Calculated properties

Crystal	Symmetry	Method	Maximum volumetric magnetic entropy change for a field change of 5 T [mJ/(cm³ K)]	Maximum magnetic entropy change for a field change of 5 T [J/(kg K)]
SrYMnFeO6	R3	classical Monte Carlo in a field (on HSE06's couplings and r2SCAN+U's moments)	35	6.1
rhombohedral bismuth nickel manganese oxide (Bi2NiMnO6)	R3	classical Monte Carlo in a field (on HSE06's couplings and r2SCAN+U's moments)	29	3.3